InAlP2 (P-4m2), Pd on Al's site by DFT-r2SCAN (remark: this charge state isn't settled) → Bader charge on Pd for defect charge state q = +1 0.04 e, Bader charge on Pd for defect charge state q = 0 0.03 e, Bader charge on Pd for defect charge state q = -1 -0.03 e
HfZrO4 (P-1), Pd on Zr's site, an ordered alloy by DFT-r2SCAN → Bader charge on Pd for defect charge state q = 0 1.52 e, Bader charge on Pd for defect charge state q = -1 1.32 e, Bader charge on Pd for defect charge state q = -2 0.93 e, Bader charge on Pd for defect charge state q = -3 0.60 e, Bader charge on Pd for defect charge state q = -4 0.11 e
MgZn3Se4 (P-43m), interstitial Pd, an ordered alloy by DFT-r2SCAN (remark: this charge state isn't settled) → Bader charge on Pd for defect charge state q = +2 0.24 e